First-principles data

We ran r²SCAN+rVV10 on a 3-atom Al cluster on bare TaC(100) (lowest heaped or upright form) and found that its shortest intracluster Al–Al distance is 2.61 Å, its shortest distance to a surface C atom is 1.98 Å, its cluster net charge from Bader analysis is 1.37 e, its net Hirshfeld spin moment of the cluster is 0.0 μ_B and its binding energy of the cluster to the surface, relative to the free cluster in the same frozen geometry (positive if bound) is 5.65 eV.

We ran r²SCAN+rVV10 on the Al_n cluster (n = 6) adsorbed on a 1T-phase HfS₂ monolayer (lowest in energy among the flat-lying isomers) and found that its shortest intracluster Al–Al distance is 2.59 Å, its shortest distance to a surface S atom is 2.38 Å, its net Hirshfeld spin moment of the cluster is 0.7 μ_B and its binding energy of the cluster to the surface, relative to the free cluster in the same frozen geometry (positive if bound) is 4.46 eV.

We ran r²SCAN+rVV10 on monolayer MoTe₂ with an adsorbed Al_5 cluster (energetically best mounded or standing shape) and found that its shortest intracluster Al–Al distance is 2.57 Å, its shortest distance to a surface Te atom is 2.84 Å, its cluster net charge from Bader analysis is 0.83 e, its net Hirshfeld spin moment of the cluster is 0.4 μ_B and its binding energy of the cluster to the surface, relative to the free cluster in the same frozen geometry (positive if bound) is 1.97 eV.